GGA-PBEsol predicts that strontium nickelate (Pm-3m) (remark: doubtful) has an average DOS within approximately ±0.4 eV of the Fermi level of 1.097 states/eV per atom and a largest atomic spin magnetic moment of 0.343 μB.
r²SCAN gives Ti<sub>2</sub>CAs (P6<sub>3</sub>/mmc) an average DOS within approximately ±0.4 eV of the Fermi level of 0.545 states/eV per atom.